GGA-PBEsol predicts that the (110) surface of Y5Au4Al (P4/mmm) (7.5 Å film) has a surface energy per unit area of 1.15 J m-2.

r²SCAN predicts that the (010) surface of CaPtGa2 (Cmcm) (10.1 Å film) has a surface energy per unit area of 0.87 J m-2.